Computed values

We ran RPBE on rescaled rev-vdW-DF2 geometries on subsurface N_i below the stepped Ru(10-15) surface (10 N* per cell, areal density 9.9 nm⁻², weakest-binding one moved to its minimum-energy site in the first 2.15 Å under the surface, other N* staying adsorbed) (remark: the same calculation in rev-vdW-DF2 missed its lab check on pure metals; reference state: metastable, as a structure with two adatoms bonded lies lower) and found that its energy relative to N on the surface is 0.15 eV.